Computed values

| crystal | symmetry | system | functional | result |
|---|---|---|---|---|
| Al3SnGd | I4mm, #107 | - | DFT-r2SCAN | elastic constant C44 -20.42 GPa; max. atomic spin moment ms 7.240 μB |
| In2Al5As4Bi3 | R3m, #160 | +1.6% uniaxial strain along [1-100] | HISS | E_strain 2.142 meV per atom; applied uniaxial stress (σ > 0 for tension) 1.470 GPa |